First-principles data

RhAuSn2 [P-3m1] | DFT (r2SCAN) | net magnetic moment μ: 0.00 μB/atom
Sr₃Al₂O₆ [I4/mmm, no. 139] | r2SCAN+rVV10 | net magnetic moment μ: 0.00 μB/atom
Tm5Pt2 [C2/c] | r2SCAN+rVV10 (remark: 4f moments left out) | net magnetic moment μ: 0.00 μB/atom
Cd4Te3Se [Pmm2] | HSEsol | net magnetic moment μ: 0.00 μB/atom
BiInTe [Pnma] | hybrid DFT (HSE06) | net magnetic moment μ: 0.00 μB/atom
PbGa₂O₄ [Ama2, no. 40] | hybrid DFT (HSE06) | net magnetic moment μ: 0.00 μB/atom
Au2InGa2 [P63/mmc] | r2SCAN+rVV10 | net magnetic moment μ: 0.00 μB/atom
SrGe₆N₈ [Imm2, no. 44] | DFT (r2SCAN) | net magnetic moment μ: 0.00 μB/atom
BaCu₂(AsO₄)₂ [P2₁/c, no. 14] | DFT (r2SCAN) | net magnetic moment μ: 0.00 μB/atom
AgInW₂O₈ [P2/c, no. 13] | hybrid DFT (HSE06) | net magnetic moment μ: 0.00 μB/atom
GaAl₂N₃ [Cmc2₁, no. 36] | hybrid DFT (HSE06) | net magnetic moment μ: 0.00 μB/atom
La₁₀Sn₄O₃ [I4/mmm, no. 139] | r2SCAN+rVV10 | net magnetic moment μ: 0.00 μB/atom
LiVCl4 [C2/m] | r2SCAN+rVV10 | net magnetic moment μ: 0.00 μB/atom
Lu₃Cu₄Si₄ [Immm, no. 71] | DFT (r2SCAN) | net magnetic moment μ: 0.00 μB/atom
YHf₃Ir₂ [Fmm2, no. 42] | DFT (r2SCAN) | net magnetic moment μ: 0.00 μB/atom
AgIn2SbTe2 [I-4m2] | DFT (r2SCAN) | net magnetic moment μ: 0.00 μB/atom
Y₄Bi₃Te [I4/mmm, no. 139] | r2SCAN+rVV10 | net magnetic moment μ: 0.00 μB/atom
HfTiNi6 [P63/mmc] | DFT (r2SCAN) | net magnetic moment μ: 0.00 μB/atom
La₃Tl [Pm-3m, no. 221] | DFT (r2SCAN) (remark: the magnetic order is undecided) | net magnetic moment μ: 0.27 μB/atom
Al₂SiSe [I-42d, no. 122] | hybrid DFT (HSE06) | net magnetic moment μ: 0.00 μB/atom
Y₅CSe₄ [R-3m, no. 166] | rev-vdW-DF2 | net magnetic moment μ: 0.00 μB/atom
TiWSe [P4/nmm] | DFT (r2SCAN) | net magnetic moment μ: 0.00 μB/atom
LiFeMoO₄Cl [P2₁/m, no. 11] | r2SCAN+U | net magnetic moment μ: 0.00 μB/atom
Sc₂MgGe₂ [P4/mbm, no. 127] | DFT (r2SCAN) | net magnetic moment μ: 0.00 μB/atom